First-principles data

According to PBE0+SOC, rhombohedral ordered Cd0.4Hg0.6Se (space group R3m, rhombohedral) has a computed smallest valence-to-conduction band gap at the same k-point of 0.755 eV.
At the DFT-LDA level, orthorhombic Sr2Bi2O7 (space group Imma, orthorhombic) (under biaxial strain of -0.5% in the (010) plane) shows a computed smallest valence-to-conduction band gap at the same k-point of 0.739 eV.
At the PBE0 level, tetragonal Mg3BN3 (space group P4/mmm, tetragonal) (+2.4% [110]/[001] shear strain) shows a computed smallest valence-to-conduction band gap at the same k-point of 2.237 eV.
According to DD-r2SCANH, triclinic BaAu2SiTe3Se (space group P1, triclinic) (uniaxial strain ∥ [100]: +1.6%, transverse dimensions constant) has a computed smallest valence-to-conduction band gap at the same k-point of 1.780 eV.
According to DD-RSH-CAM+SOC, trigonal HfTiSn2C4 (space group P3m1, trigonal) (under biaxial strain of -3% in the (11-20) plane) has a computed smallest valence-to-conduction band gap at the same k-point of 2.013 eV.
At the HSEsol level, cubic TiMnRhPb (space group F-43m, cubic) (remark: doubtful) shows a computed smallest valence-to-conduction band gap at the same k-point of 1.018 eV.
According to HSE06 hybrid DFT, hexagonal GaBr2I (space group P6_3/mmc, hexagonal) (under biaxial strain of -0.5% in the (11-20) plane) has a computed smallest valence-to-conduction band gap at the same k-point of 2.051 eV.
According to optB88-vdW, tetragonal BaPbO3 (space group I4/mcm, tetragonal) (under biaxial strain of -1% in the (100) plane) (remark: doubtful: the gap is so narrow that the bands may be crossed or inverted) has a computed smallest valence-to-conduction band gap at the same k-point of 0.157 eV.
According to HSE06 hybrid DFT, monoclinic CsRbH4N2 (space group Pm, monoclinic) has a computed smallest valence-to-conduction band gap at the same k-point of 3.310 eV.
At the GGA-PBEsol level, rhombohedral ordered AlAs0.2Sb0.8 (space group R3m, rhombohedral) (under biaxial strain of -0.8% in the (0001) plane) shows a computed smallest valence-to-conduction band gap at the same k-point of 0.421 eV.
At the r2SCAN meta-GGA level, YGaAs2 (space group P-4m2) shows a computed smallest valence-to-conduction band gap at the same k-point of 0.766 eV.
At the HSE06 hybrid DFT level, GaAlN2 (space group R3m) shows a computed smallest valence-to-conduction band gap at the same k-point of 3.883 eV.
At the QSGW level, tetragonal K2CdSiO4 (space group I-4, tetragonal) shows a computed smallest valence-to-conduction band gap at the same k-point of 7.021 eV.
At the DD-r2SCANH level, orthorhombic Al2PAsO8 (space group Cmmm, orthorhombic) (+3.6% [001]/[100] shear strain) shows a computed smallest valence-to-conduction band gap at the same k-point of 5.716 eV.
At the HSE06+D3 level, monoclinic C2HgN2S2 (space group C2/m, monoclinic) (P = 0.5 GPa) shows a computed smallest valence-to-conduction band gap at the same k-point of 3.575 eV.
At the DFT-LDA level, trigonal In3Al2GaSb6 (space group P31m, trigonal) (under biaxial strain of -0.75% in the (0001) plane) shows a computed smallest valence-to-conduction band gap at the same k-point of 0.216 eV.